{"formula": "Pb2CdSnTe4", "sg": "P4mm", "case": "P substituting for Te (next to 1 Cd, 1 Pb and 4 Sn), 1 in 16", "xc": "HSE06 hybrid DFT", "mean density of states in a window of roughly ±0.4 eV centred on E_F [states/eV per atom]": 0.214}
{"formula": "Fe2Ge", "case": "(10-10)-oriented film, thickness ≈ 11 Å, Co substituted for the outermost Fe", "xc": "HSE06 hybrid DFT", "magnetic moment per atom [Bohr magnetons per atom]": 1.75}
{"formula": "CdPb2SeTe2", "sg": "C2/m, monoclinic", "case": "neutral point defect Vac_Cd (next to 6 Te), simulation box of 36 atoms", "xc": "r2SCAN meta-GGA", "remark": "doubtful: the cells may differ in a second way, such as a distortion that only some of them made, so their differences needn't come from the stated change", "largest displacement of a host atom [Å]": 0.488}
{"formula": "CuGa2Te4", "case": "(101)-oriented film, roughly 10 angstroms thick, using the ordered phase's crystallographic axes, outermost tellurium atoms replaced by selenium", "xc": "DFT-LDA", "mean density of states in a window of roughly ±0.2 eV centred on E_F [states/eV per atom]": 0.572}
{"formula": "Be3STe3Zn", "sg": "R3m, rhombohedral", "xc": "B1WC", "theoretical energy band gap [eV]": 2.57}
{"formula": "AlO6Y3", "sg": "R-3, rhombohedral", "case": "neutral point defect Vac_Y, simulation box of 40 atoms", "xc": "r2SCAN meta-GGA", "mean outward relaxation of the nearest neighbours around the defect [Å]": 0.195, "largest displacement of a host atom [Å]": 0.345}
{"formula": "Fe3Co2Pd4Ni3", "sg": "Pmm2", "case": "neutral Pd-on-Co antisite (next to 2 Co, 4 Fe and 6 Pd), 48-atom cell", "xc": "r2SCAN meta-GGA", "mean outward relaxation of the nearest neighbours around the defect [Å]": 0.045, "largest displacement of a host atom [Å]": 0.060}
{"formula": "ClIRb", "sg": "P-1, triclinic", "case": "(100) surface, 4.6 Å thin film", "xc": "DFT (PBEsol)", "IP [eV]": 5.41}
{"formula": "MnAl3", "case": "(100) film, about 9 Å thick, with Ga for the outermost Al", "xc": "r2SCAN meta-GGA", "mean density of states in a window of roughly ±0.2 eV centred on E_F [states/eV per atom]": 0.399, "spin polarization ratio near the Fermi energy [%]": 29.59, "maximum spin magnetic moment on a single atom [μB]": 4.061}
{"formula": "Cs2GeBr6", "sg": "Fm-3m", "case": "(110) surface, 7.5 Å film", "xc": "PBEsol+D3", "remark": "doubtful: it includes the strain energy of another functional's geometry", "surface energy γ [J m-2]": 0.23}
{"formula": "BeHgTe4Zn2", "sg": "I-4, tetragonal", "case": "neutral point defect Li_i, simulation box of 32 atoms", "xc": "r2SCAN meta-GGA", "largest displacement of a host atom [Å]": 0.374}
{"formula": "MgHfPtZn", "sg": "F-43m", "xc": "DFT (PBEsol)", "mean density of states in a window of roughly ±0.4 eV centred on E_F [states/eV per atom]": 0.408}
{"formula": "Fe2Pt2PdNi3", "sg": "C2/m", "xc": "DFT (PBEsol)", "mean density of states in a window of roughly ±0.4 eV centred on E_F [states/eV per atom]": 0.950, "spin polarization ratio near the Fermi energy [%]": -55.48, "maximum spin magnetic moment on a single atom [μB]": 3.104}
{"formula": "Mo5Sc", "sg": "C2/m, monoclinic", "case": "(100) surface, 14.3 Å thin film", "xc": "DFT (PBEsol)", "surface energy γ [J m-2]": 3.34}
{"formula": "YSc3Zn8", "sg": "P3m1", "xc": "BEEF-vdW", "mean density of states in a window of roughly ±0.4 eV centred on E_F [states/eV per atom]": 0.855}
{"formula": "Co5Ni", "sg": "P-62m, hexagonal", "case": "neutral point defect Vac_Ni, simulation box of 36 atoms", "xc": "OFR2", "mean density of states in a window of roughly ±0.4 eV centred on E_F [states/eV per atom]": 0.879, "spin polarization ratio near the Fermi energy [%]": -63.61, "total spin magnetic moment of the cell [μB]": 53.05, "maximum spin magnetic moment on a single atom [μB]": 1.714}
{"formula": "CrNi5", "sg": "P-62m, hexagonal", "case": "(10-10) surface, 14.7 Å thin film", "xc": "r2SCAN meta-GGA", "magnetic moment per atom [Bohr magnetons per atom]": 1.02}
{"formula": "Sc3Zn4Si2", "sg": "P31m", "case": "Ge substituting for Si, 1 in 6", "xc": "HSE06 hybrid DFT", "substitution energy E_sub [eV]": -0.08}
{"formula": "AlGaLaPd", "sg": "R3m, rhombohedral", "xc": "BLYP", "mean density of states in a window of roughly ±0.2 eV centred on E_F [states/eV per atom]": 0.693, "average v_F [10⁵ m/s]": 3.766}
{"formula": "ordered In0.25Al0.75P", "sg": "P-4m2, tetragonal", "case": "neutral point defect In_Al (site 1 of 4), simulation box of 32 atoms", "xc": "HSE06 hybrid DFT", "mean outward relaxation of the nearest neighbours around the defect [Å]": 0.137, "largest displacement of a host atom [Å]": 0.140}
{"formula": "ordered In0.875Ga0.125As", "sg": "Cmm2, orthorhombic", "xc": "r2SCAN+rVV10", "theoretical widest gap in the density of states around E_F [eV]": 0.202, "theoretical electronic gap between occupied and empty levels [eV]": 0.202}
{"formula": "U2W", "sg": "I4/mmm", "case": "neutral U vacancy, 27-atom cell, W-rich", "xc": "PET-OMat-S (machine-learned potential)", "formation energy [eV]": 2.22}
{"formula": "CuF6Rh", "sg": "P-31c, trigonal", "xc": "AM05", "maximum spin magnetic moment on a single atom [μB]": 0.727}
{"formula": "Ge6NbTi2", "case": "(001)-oriented film, approximately 14 Å in thickness, {0001}-oriented with respect to the parent hexagonal axes", "xc": "r2SCAN meta-GGA", "mean density of states in a window of roughly ±0.2 eV centred on E_F [states/eV per atom]": 0.641}